First-principles data

We ran DFT (PBEsol) on the CoNiCu(100) surface (I4mm, tetragonal) (d_slab = 3.7 Å) and found that its DOS near EF (about ±0.2 eV) is 1.286 states/eV per atom, its spin polarization around the Fermi energy is -73.38 % and its largest local magnetic moment (spin contribution) is 1.825 μ_B.
When the ordered Hf₀.₅Zr₀.₅N(110) surface (P4/mmm, tetragonal) (d_slab = 4.6 Å) is calculated with DFT (PBE), the DOS near EF (about ±0.2 eV) is 0.509 states/eV per atom.
When the FeCo₂Ni₃(100) surface (C2/m, monoclinic) (d_slab = 6.0 Å) is calculated with DFT (PBEsol), the DOS near EF (about ±0.2 eV) is 1.177 states/eV per atom, the spin polarization around the Fermi energy is -75.28 % and the largest local magnetic moment (spin contribution) is 2.813 μ_B.
When the PdPt₅Ge₃(010) surface (Amm2, orthorhombic) (d_slab = 5.8 Å) is calculated with DFT (PBE), the DOS near EF (about ±0.2 eV) is 0.549 states/eV per atom.
We ran r2SCAN meta-GGA on the TiIrSi₂(001) surface (P2₁/m, monoclinic) (d_slab = 12.0 Å) and found that its DOS near EF (about ±0.2 eV) is 0.504 states/eV per atom.
When the Ag(100) surface (C2/m, monoclinic) (d_slab = 7.3 Å) is calculated with SCC-DFTB (tight binding), the DOS near EF (about ±0.2 eV) is 0.396 states/eV per atom.
We ran DFT (PBEsol) on the CoAuInBi(010) surface (Pmn2₁, orthorhombic) (d_slab = 21.3 Å) and found that its DOS near EF (about ±0.2 eV) is 0.691 states/eV per atom, its spin polarization around the Fermi energy is -5.58 % and its largest local magnetic moment (spin contribution) is 0.768 μ_B.
When CoNiSi₂ (Pmc2₁, orthorhombic) is calculated with DFT (PBE), the DOS near EF (about ±0.2 eV) is 0.329 states/eV per atom.
We ran DFT (PBEsol) on the TiMoN₂(101̄0) surface (P3̄m1, trigonal) (d_slab = 7.4 Å) and found that its DOS near EF (about ±0.2 eV) is 0.584 states/eV per atom.
When the orthorhombic CV₂(010) surface (d_slab = 11.4 Å) is calculated with DFT (PBEsol), the DOS near EF (about ±0.2 eV) is 0.812 states/eV per atom.
We ran PW91 on the Fe2P-type Pt₂Ge(101̄0) surface (P6̄2m, hexagonal) (d_slab = 11.9 Å) and found that its DOS near EF (about ±0.2 eV) is 0.322 states/eV per atom.
When the B2 RuAl(110) surface (Pm3̄m, cubic) (d_slab = 8.4 Å) is calculated with WC, the DOS near EF (about ±0.2 eV) is 0.860 states/eV per atom.
We ran DFT (PBE) on PbGeSi₄ (P3m1, trigonal) and found that its DOS near EF (about ±0.2 eV) is 0.123 states/eV per atom.
We ran DFT-LDA on the pyrite-type PdSe₂(001) surface (d_slab = 9.2 Å) and found that its DOS near EF (about ±0.2 eV) is 0.408 states/eV per atom.
We ran DFT-LDA on the Mg₅Pb(101̄0) surface (P6̄2m, hexagonal) (d_slab = 4.8 Å) (remark: doubtful) and found that its DOS near EF (about ±0.2 eV) is 0.389 states/eV per atom.
When a thin (0001)-oriented layer of Ni₂In₃ (~10 Å thick, outermost In replaced by Au) is calculated with vdW-DF, the DOS near EF (about ±0.2 eV) is 0.530 states/eV per atom.